Calculated properties

rev-vdW-DF2 predicts that the dissociation of adsorbed CHCO into adsorbed CHC and O on Mo(321) has a C-O distance in the transition state (breaking bond) of 1.70 Å, a magnitude of the transition state's imaginary frequency (rigid slab) of 490 cm-1, a net Bader charge on the adsorbate in the transition state of -1.85 e and a zero-point correction to the forward barrier of -0.06 eV.
rev-vdW-DF2 predicts that the dissociation of adsorbed CCO into adsorbed C2 and O on Rh(211) has a C-O distance in the transition state (breaking bond) of 2.06 Å, a magnitude of the transition state's imaginary frequency (rigid slab) of 360 cm-1, a net Bader charge on the adsorbate in the transition state of -1.16 e and a zero-point correction to the forward barrier of -0.04 eV.